First-principles data

the reaction RuCp2* → Ru(Cp)* + (Cp)* on Ru(10-15) precovered with 8.9 O per nm², 1.69 nm² cell by optB88-vdW//rev-vdW-DF2 (remark: the same calculation in rev-vdW-DF2 missed its lab check on clean surfaces' barriers; the layer rearranges into a higher form than its reference, and a lower one may exist; an adsorbate's ring lies on the surface, and has nearly left its metal; the layer has a lower arrangement that the search missed; the search may have missed a lower arrangement of the layer) -> activation energy (Ea) relative to the adsorbed reactant state 0.40 eV